Calculated properties

When amorphous BNH (atomic ratio B:N:H = 48:44:8, 2.924 g/cc) is calculated with r²SCAN+rVV10 (remark: a learned potential made the glass), the harmonic heat capacity at 500 K is 1.37 J g⁻¹ K⁻¹ and the harmonic heat capacity at 600 K is 1.54 J g⁻¹ K⁻¹.
We ran r²SCAN+rVV10 on amorphous Nb69Ti31 oxide (remark: a learned potential made the glass) and found that its harmonic heat capacity at 100 K is 0.210 J g⁻¹ K⁻¹, its harmonic heat capacity at 150 K is 0.324 J g⁻¹ K⁻¹, its harmonic heat capacity at 200 K is 0.412 J g⁻¹ K⁻¹, its harmonic heat capacity at 250 K is 0.478 J g⁻¹ K⁻¹, its harmonic heat capacity at 300 K is 0.528 J g⁻¹ K⁻¹ and its harmonic heat capacity at 400 K is 0.592 J g⁻¹ K⁻¹.
When amorphous Te0.81Ge0.14Sb0.05 is calculated with r²SCAN+rVV10 (remark: a learned potential made the glass), the harmonic heat capacity at 500 K is 0.207 J g⁻¹ K⁻¹ and the harmonic heat capacity at 600 K is 0.207 J g⁻¹ K⁻¹.
When amorphous zirconium-silicon-oxygen (16.7 at.% Zr, 16.7 at.% Si and 66.7 at.% O) is calculated with r²SCAN+rVV10 (remark: a learned potential made the glass), the harmonic heat capacity at 500 K is 0.683 J g⁻¹ K⁻¹ and the harmonic heat capacity at 600 K is 0.717 J g⁻¹ K⁻¹.
When amorphous aluminum hafnium oxynitride (Al0.55Hf0.45O0.757N0.645) is calculated with r²SCAN+rVV10 (remark: a learned potential made the glass), the harmonic heat capacity at 500 K is 0.442 J g⁻¹ K⁻¹ and the harmonic heat capacity at 600 K is 0.462 J g⁻¹ K⁻¹.
When amorphous Hf53Sc47 oxide is calculated with r²SCAN+rVV10 (remark: a learned potential made the glass), the harmonic heat capacity at 100 K is 0.142 J g⁻¹ K⁻¹, the harmonic heat capacity at 150 K is 0.221 J g⁻¹ K⁻¹, the harmonic heat capacity at 200 K is 0.284 J g⁻¹ K⁻¹, the harmonic heat capacity at 250 K is 0.330 J g⁻¹ K⁻¹, the harmonic heat capacity at 300 K is 0.364 J g⁻¹ K⁻¹ and the harmonic heat capacity at 400 K is 0.406 J g⁻¹ K⁻¹.
We ran r²SCAN+rVV10 on amorphous Si78La16B6 oxynitride with 44% N (remark: a learned potential made the glass) and found that its harmonic heat capacity at 500 K is 0.740 J g⁻¹ K⁻¹ and its harmonic heat capacity at 600 K is 0.788 J g⁻¹ K⁻¹.
We ran r²SCAN+rVV10 on amorphous Si0.67La0.2Zr0.13Ox (remark: a learned potential made the glass) and found that its harmonic heat capacity at 100 K is 0.215 J g⁻¹ K⁻¹, its harmonic heat capacity at 150 K is 0.321 J g⁻¹ K⁻¹, its harmonic heat capacity at 200 K is 0.407 J g⁻¹ K⁻¹, its harmonic heat capacity at 250 K is 0.476 J g⁻¹ K⁻¹, its harmonic heat capacity at 300 K is 0.532 J g⁻¹ K⁻¹ and its harmonic heat capacity at 400 K is 0.614 J g⁻¹ K⁻¹.
We ran r²SCAN+rVV10 on amorphous Ta0.88Si0.12Ox (remark: a learned potential made the glass) and found that its harmonic heat capacity at 100 K is 0.133 J g⁻¹ K⁻¹, its harmonic heat capacity at 150 K is 0.195 J g⁻¹ K⁻¹, its harmonic heat capacity at 200 K is 0.242 J g⁻¹ K⁻¹, its harmonic heat capacity at 250 K is 0.279 J g⁻¹ K⁻¹, its harmonic heat capacity at 300 K is 0.307 J g⁻¹ K⁻¹ and its harmonic heat capacity at 400 K is 0.345 J g⁻¹ K⁻¹.
We ran r²SCAN+rVV10 on amorphous silicon boron oxynitride (Si0.6B0.4O0.72N0.72) (remark: a learned potential made the glass) and found that its harmonic heat capacity at 100 K is 0.220 J g⁻¹ K⁻¹, its harmonic heat capacity at 150 K is 0.375 J g⁻¹ K⁻¹, its harmonic heat capacity at 200 K is 0.519 J g⁻¹ K⁻¹, its harmonic heat capacity at 250 K is 0.646 J g⁻¹ K⁻¹, its harmonic heat capacity at 300 K is 0.756 J g⁻¹ K⁻¹ and its harmonic heat capacity at 400 K is 0.931 J g⁻¹ K⁻¹.
We ran r²SCAN on amorphous Mo0.55Ni0.34Co0.11 (remark: a learned potential made the glass; some cells are partly ordered) and found that its harmonic heat capacity at 500 K is 0.307 J g⁻¹ K⁻¹ and its harmonic heat capacity at 600 K is 0.309 J g⁻¹ K⁻¹.
We ran r²SCAN+rVV10 on amorphous Ga0.46Zn0.37W0.17Ox (remark: a learned potential made the glass) and found that its harmonic heat capacity at 100 K is 0.196 J g⁻¹ K⁻¹, its harmonic heat capacity at 150 K is 0.280 J g⁻¹ K⁻¹, its harmonic heat capacity at 200 K is 0.343 J g⁻¹ K⁻¹, its harmonic heat capacity at 250 K is 0.391 J g⁻¹ K⁻¹, its harmonic heat capacity at 300 K is 0.428 J g⁻¹ K⁻¹ and its harmonic heat capacity at 400 K is 0.476 J g⁻¹ K⁻¹.
When amorphous Ge0.42Se0.34As0.24 is calculated with r²SCAN+rVV10 (remark: a learned potential made the glass), the harmonic heat capacity at 100 K is 0.223 J g⁻¹ K⁻¹, the harmonic heat capacity at 150 K is 0.271 J g⁻¹ K⁻¹, the harmonic heat capacity at 200 K is 0.294 J g⁻¹ K⁻¹, the harmonic heat capacity at 250 K is 0.306 J g⁻¹ K⁻¹, the harmonic heat capacity at 300 K is 0.314 J g⁻¹ K⁻¹ and the harmonic heat capacity at 400 K is 0.321 J g⁻¹ K⁻¹.
When amorphous Sn0.51In0.23Hf0.17Zn0.09Ox is calculated with r²SCAN+rVV10 (remark: a learned potential made the glass), the harmonic heat capacity at 100 K is 0.152 J g⁻¹ K⁻¹, the harmonic heat capacity at 150 K is 0.223 J g⁻¹ K⁻¹, the harmonic heat capacity at 200 K is 0.279 J g⁻¹ K⁻¹, the harmonic heat capacity at 250 K is 0.321 J g⁻¹ K⁻¹, the harmonic heat capacity at 300 K is 0.351 J g⁻¹ K⁻¹ and the harmonic heat capacity at 400 K is 0.390 J g⁻¹ K⁻¹.
We ran r²SCAN on amorphous Fe0.7P0.21Cr0.09 (remark: a learned potential made the glass) and found that its harmonic heat capacity at 100 K is 0.257 J g⁻¹ K⁻¹, its harmonic heat capacity at 150 K is 0.351 J g⁻¹ K⁻¹, its harmonic heat capacity at 200 K is 0.401 J g⁻¹ K⁻¹, its harmonic heat capacity at 250 K is 0.431 J g⁻¹ K⁻¹, its harmonic heat capacity at 300 K is 0.448 J g⁻¹ K⁻¹ and its harmonic heat capacity at 400 K is 0.467 J g⁻¹ K⁻¹.
When amorphous Se0.39Ge0.35Sb0.26 is calculated with r²SCAN+rVV10 (remark: a learned potential made the glass), the harmonic heat capacity at 500 K is 0.279 J g⁻¹ K⁻¹ and the harmonic heat capacity at 600 K is 0.281 J g⁻¹ K⁻¹.